Computed values

Calculations on Sm6TaO12 [R-3] with derived from Berry phases for the Born charges (r²SCAN) yield a largest principal value of Z*(Ta) of 7.24 e.